rhombohedral CdMoF₆ in R3̄ by r2SCAN+U => magnetization 0.20 T
tetragonal Y₂NiPt₄Ga₃ in P4̄m2 by DFT (r2SCAN) => density of states at the Fermi energy 0.47 per eV per atom
cubic AlZr₄S₈ in F4̄3m by DFT (r2SCAN) => volume 21.7 A^3/atom
cubic Mo₃Cr₃C in Fd3̄m by DFT (r2SCAN) => intraband plasma frequency 2.65 eV, rms electron group velocity at E_F 2.00 ×10⁵ m/s, ρ_0 × λ 17.7 ×10⁻¹⁶ Ω m², current spin polarization -45 %
Ba2VN3 in Cmce by DFT (r2SCAN) => average QTAIM charge of Ba 1.42 e, average QTAIM charge of V 1.88 e, average QTAIM charge of N -1.57 e
tetragonal ErV₂Ga₄ in I4/mmm by DFT (r2SCAN) => bare Drude plasma energy 2.65 eV, minimum principal-axis bare plasma energy ħω_p,min 2.11 eV, ħω of the lowest plasmon 15.50 eV, solar absorptance α_s (opaque) 48 %, fraction of daylight transmitted by a 10-nm-thick film 18 %, bandwidth of hyperbolic dispersion 0.00 eV
cadmoindite (CdIn₂S₄) by DFT (r2SCAN) => conduction-band density-of-states effective mass 0.14 m_e, N_C (300 K) 1.4e+18 cm⁻³, energy offset of the second conduction band from the first 0.51 eV, hole effective mass m_h* 1.5 m_e, effective hole mass for density of states calculations 8.9 m_e, effective DOS N_v (T = 300 K) 6.7e+20 cm⁻³ [observed: hole mass 0.3 m_e]
monoclinic HfTi₂Ni₂Pd₂As₄ in Pm by DFT (r2SCAN) => average QTAIM charge of Hf 1.77 e, average QTAIM charge of Ti 1.45 e, average QTAIM charge of Ni -0.19 e, average QTAIM charge of Pd -0.49 e, average QTAIM charge of As -0.83 e
Sr2Ir3Ge5 in Ibam by DFT (r2SCAN) => abs. cross section per particle volume (small sphere in water, 400–700 nm) 17 μm²/μm³, abs. cross section per particle volume (small sphere in water, 700–1350 nm) 6.6 μm²/μm³
K2ZrW3O12 in R-3m by r2SCAN shifted to the HSE06 gap => ordinary refractive index at 589 nm 2.17, index of refraction for c-polarized light (589 nm) 2.22
orthorhombic Mn₃AlB₄ in Pmmm by DFT (r2SCAN) => calculated band gap E_g 0.00 eV
La2Ga2Ge in C2/m by DFT (r2SCAN) => maximum ρλ over the transport axes 30.3 ×10⁻¹⁶ Ω m²